Formula, Space group, Method, Result
Cu2CdIn2Se5, C2221, "the study of doping limits (r2SCAN, against HSE06's band edges)", E_pin(p-type) − E_VBM 0.21 eV; EC − EF at the n-type doping limit -0.18 eV
NdZnAsO, "R-3m, no. 166", "the study of doping limits (r2SCAN, against HSE06's band edges)", E_pin(p-type) − E_VBM -0.97 eV; EC − EF at the n-type doping limit 0.59 eV; lower of the n-type and p-type doping limits -0.97 eV
ScInS3, "P3m1, no. 156", "the study of doping limits (r2SCAN+rVV10, against HSE06's band edges)", E_pin(p-type) − E_VBM 0.55 eV; EC − EF at the n-type doping limit 0.23 eV
AgPd2Se3, P-3m1, "the study of doping limits (r2SCAN, against HSE06's band edges)", E_pin(p-type) − E_VBM 0.21 eV
K2Li2SnTe4, "Ibam, no. 72", "the study of doping limits (r2SCAN+rVV10, against HSE06's band edges)", E_pin(p-type) − E_VBM 0.82 eV; EC − EF at the n-type doping limit -0.003 eV
Bi2SeS2, "Pnma, no. 62", "the study of doping limits (r2SCAN+rVV10, against HSE06's band edges)", E_pin(p-type) − E_VBM 0.41 eV; EC − EF at the n-type doping limit 0.10 eV; larger of the n-type and p-type doping limits 0.41 eV
MgZnSnO4, "P4122, no. 91", "the study of doping limits (r2SCAN, against HSE06's band edges)", E_pin(p-type) − E_VBM 1.62 eV; EC − EF at the n-type doping limit -0.27 eV
YAg3Te3, "R-3, no. 148", "the study of doping limits (r2SCAN+rVV10, against HSE06's band edges)", E_pin(p-type) − E_VBM -0.04 eV; EC − EF at the n-type doping limit 1.08 eV
PtSO4, C2/c, "the study of doping limits (r2SCAN, against HSE06's band edges)", E_pin(p-type) − E_VBM -0.73 eV; EC − EF at the n-type doping limit 1.82 eV
ErY3Ti4Si2O18, "P21, no. 4", "the study of doping limits (r2SCAN, against HSE06's band edges)", E_pin(p-type) − E_VBM 1.41 eV
KBiW2O8, "C2/c, no. 15", "the study of doping limits (r2SCAN, against HSE06's band edges)", E_pin(p-type) − E_VBM 1.07 eV
chalcopyrite MgGeP2, -, "the study of doping limits (r2SCAN, against HSE06's band edges)", E_pin(p-type) − E_VBM 0.39 eV; EC − EF at the n-type doping limit 0.18 eV
ScInTe3, "R3m, no. 160", "the study of doping limits (r2SCAN+rVV10, against HSE06's band edges)", E_pin(p-type) − E_VBM -0.25 eV; EC − EF at the n-type doping limit 0.13 eV
AgCdGaTe3, "I-42d, no. 122", "the study of doping limits (r2SCAN+rVV10, against HSE06's band edges)", E_pin(p-type) − E_VBM 0.20 eV; EC − EF at the n-type doping limit 0.36 eV; lower of the n-type and p-type doping limits 0.20 eV
ZnBeTe2, "I-42d, no. 122", "the study of doping limits (r2SCAN+rVV10, against HSE06's band edges)", E_pin(p-type) − E_VBM -0.74 eV; EC − EF at the n-type doping limit 0.91 eV
BiSb3S6, "P21/m, no. 11", "the study of doping limits (r2SCAN+rVV10, against HSE06's band edges)", E_pin(p-type) − E_VBM 0.37 eV; EC − EF at the n-type doping limit 0.43 eV; larger of the n-type and p-type doping limits 0.43 eV